{"formula": "unsupported (001) thin film of brookite-phase TiO2 with 3 cation layers", "case": "indices based on a 9.2 × 5.4 × 5.1 Å unit cell, bare surfaces", "xc": "HSE06 on r2SCAN+rVV10 geometries", "remark": "not checked against measurements; it may have no barrier to the lower form; these methods wrongly put other TiO2 phases below rutile; only metastable", "formation energy from the bulk rutile polymorph (P42/mnm) [meV per cation]": 575.5}